Computed values

When a pair made of the carbon interstitial and a titanium-site vacancy in titanium monosilicide in Pnma, no. 62 (in a hole beside the vacant site) is calculated with GGA-PBEsol (remark: not checked against measurements), the formation energy relative to that of another arrangement of the same pair is -0.09 eV, the formation energy above that of the most favorable C site, at the Ti-rich extreme where the formation energy of a native defect falls to zero is 5.20 eV, the formation energy above that of the most favorable C site, at the Si-rich extreme where the formation energy of a native defect falls to zero is 0.12 eV and the relative formation energy of C (most stable site = 0) at chemical potentials midway between the two limits is 1.87 eV.